DD-RSH-CAM run on cubic MgZn3Se4 (space group P-43m, #215), palladium substitutional on zinc (PdZn), ordered phase of the alloy finished: emission width at 300 K (hole capture at charge -1) = 0.29 eV
DD-RSH-CAM run on α-As2Se3, platinum substitutional on arsenic (PtAs), 4e site, 3-fold Se coordination, ⟨d⟩ = 2.42 Å finished: emission width at 300 K (hole capture at charge -1) = 0.39 eV
hybrid DFT (HSE06) run on InAl3P4 (space group P-43m), W on Al's site, an ordered alloy finished: emission width at 300 K (hole capture at charge 0) = 0.25 eV
hybrid DFT (HSE06) run on monoclinic Al7BN8 (space group Cm, #8), manganese substitutional on boron (MnB), ordered phase of the alloy (remark: this method missed its lab check on levels) finished: emission width at 300 K (electron capture at charge 0) = 0.67 eV
hybrid DFT (HSE06) run on cubic Zn4SeS3 (space group P-43m, #215), tantalum in an interstitial position (Ta_i), ordered phase of the alloy (remark: a lower state may be missing; this method missed its lab check on levels) finished: emission width at 300 K (hole capture at charge +1) = 0.50 eV
hybrid DFT (HSE06) run on cubic dysprosium(III) oxide (space group Ia-3), substitutional Rh impurity at the Dy site, lattice site of multiplicity 8 and Wyckoff letter a, bonded to 6 O, bond lengths averaging 2.28 Å finished: emission width at 300 K (electron capture at charge +1) = 0.60 eV
DD-RSH-CAM run on hafnon (HfSiO4), platinum in an interstitial position (Pt_i) (remark: a lower state may be missing; this method missed its lab check on levels) finished: emission width at 300 K (electron capture at charge +1) = 0.85 eV
DD-RSH-CAM run on rhombohedral perovskite LaAlO3, gold in an interstitial position (Au_i) (remark: a lower state may be missing; this method missed its lab check on levels) finished: emission width at 300 K (electron capture at charge +2) = 0.84 eV
hybrid DFT (HSE06) run on monoclinic YAl3N4 (space group Cm, #8), silver substitutional on aluminum (AgAl), chemically ordered alloy, 2a site, 4 N neighbors, mean bond length 1.96 Å finished: emission width at 300 K (electron capture at charge -1) = 0.49 eV
DD-RSH-CAM run on YAG (Y3Al5O12), niobium substitutional on aluminum (NbAl), 16a site, CN = 6 (O), d_avg = 1.92 Å finished: emission width at 300 K (hole capture at charge +1) = 0.80 eV
hybrid DFT (HSE06) run on macedonite (PbTiO3), palladium in an interstitial position (Pd_i) (remark: a lower state may be missing; a charge may not be stable; this method missed its lab check on levels) finished: emission width at 300 K (hole capture at charge +1) = 0.69 eV
DD-RSH-CAM run on alpha-MoO3 (space group Pnma), interstitial Al (remark: a lower state may be missing; a less sure level; this method missed its lab check on levels) finished: emission width at 300 K (hole capture at charge +2) = 0.67 eV
hybrid DFT (HSE06) run on ceria (CeO2) (space group Fm-3m, #225), hafnium substitutional on cerium (HfCe) finished: emission width at 300 K (electron capture at charge +3) = 0.76 eV
hybrid DFT (HSE06) run on MgZn7Se8 (space group F-43m), Pb on Mg's site, an ordered alloy finished: emission width at 300 K (electron capture at charge +1) = 0.31 eV
DD-RSH-CAM run on triclinic Ge4SeS3 (space group P-1, #2), arsenic substitutional on sulfur (AsS), ordered-alloy cell, site 2i, Ge coordination number 3, mean interatomic distance to these Ge atoms 2.44 Å (remark: may be too deep; a charge may not be stable; this method missed its lab check on levels) finished: emission width at 300 K (electron capture at charge 0) = 0.24 eV
hybrid DFT (HSE06) run on orthorhombic MgZnO2 (space group Pmc2_1, #26), palladium substitutional on zinc (PdZn), ordered phase of the alloy finished: emission width at 300 K (electron capture at charge +1) = 0.64 eV
DD-RSH-CAM run on cubic La2O3 (space group Ia-3), B on O's site (remark: an unsure finite-size correction) finished: emission width at 300 K (hole capture at charge +4) = 0.53 eV
hybrid DFT (HSE06) run on α-AlF3 (space group R-3c), interstitial Ar (remark: a lower state may be missing; the carriers may be the host's own; a charge may not be stable; this method missed its lab check on levels) finished: emission width at 300 K (electron capture at charge +1) = 0.95 eV
DD-RSH-CAM run on cubic GaAl3P4 (space group P-43m, #215), cadmium substitutional on aluminum (CdAl), ordered phase of the alloy (remark: not converged with the cell's size; this method missed its lab check on levels) finished: emission width at 300 K (electron capture at charge 0) = 0.28 eV
hybrid DFT (HSE06) run on Mg3CdTe4 (space group P-43m), P on Cd's site, an ordered alloy (remark: a charge may not be stable) finished: emission width at 300 K (hole capture at charge 0) = 0.51 eV
hybrid DFT (HSE06) run on Si2ON2 (space group Cmc21), Cr on Si's site (remark: this method missed its lab check on levels) finished: emission width at 300 K (electron capture at charge 0) = 0.86 eV
hybrid DFT (HSE06) run on anatase TiO2, molybdenum substitutional on titanium (MoTi) finished: emission width at 300 K (hole capture at charge +1) = 0.70 eV
DD-RSH-CAM run on rhombohedral BaTiO3, ruthenium in an interstitial position (Ru_i) (remark: a lower state may be missing; this method missed its lab check on levels) finished: emission width at 300 K (hole capture at charge +2) = 0.70 eV
hybrid DFT (HSE06) run on zinc-blende BP, manganese substitutional on boron (MnB) (remark: this method missed its lab check on levels) finished: emission width at 300 K (hole capture at charge -1) = 0.23 eV